DFT results

SevenNet-l3i5 (machine-learned potential) gives tetragonal KAg2PSe4 [I-42m, no. 121] a bulk modulus of 27 GPa.
DFT (PBEsol) predicts that tetragonal Rh2GaB2 [I4/mmm, no. 139] has a density of states within about 0.2 eV of the Fermi level of 0.331 states/eV per atom, a Drude plasma energy (mean over directions) of 4.319 eV, a Drude plasma energy (in the basal plane) of 4.937 eV, a Drude plasma energy (along c) of 2.687 eV, a resistivity times mean free path, ρλ (mean over directions) of 12.94 10⁻¹⁶ Ω m² and a resistivity times mean free path, ρλ (in the basal plane) of 9.799 10⁻¹⁶ Ω m².
DFT (PBEsol) gives cubic CaY2O4 [Fd-3m, no. 227] a volume of 15.5 Å³/atom.
DFT (r2SCAN) predicts that tetragonal AgSc2AsSe2 [I-4m2, no. 119] (remark: without LO-TO splitting) has a highest zone-center phonon of 278 cm-1.
PET-MAD-S 1.6 (machine-learned potential) predicts that tetragonal Tl2ZnF4 [I4/mmm, no. 139] (remark: without LO-TO splitting) has a highest zone-center phonon of 383 cm-1.
DD-r2SCANH predicts that rhombohedral LaNaO2 [R-3m, no. 166] has a calculated smallest direct gap of 4.505 eV.
DFT (r2SCAN) gives InAlSb2 [P-4m2] (at 1 GPa) a volume of 31.6 Å³/atom.
DFT (PBEsol) predicts that orthorhombic Ta2PdSi2 [Immm, no. 71] has a formation energy of -0.64 eV/atom.
DFT (PBEsol) gives tetragonal WRh2Ni [I4/mmm, no. 139] (remark: without LO-TO splitting) a highest zone-center phonon of 235 cm-1.
SCAN+rVV10 gives HfNb2Te6 [P-31m] a volume of 27.5 Å³/atom.
DFT (r2SCAN) gives Zr3Sc3Ru2Pd4 [I4/mmm] a density of states within about 0.4 eV of the Fermi level of 0.633 states/eV per atom.
DFT (PBEsol) predicts that orthorhombic Gd2Ni2Sn [Immm, no. 71] has a volume of 19.5 Å³/atom.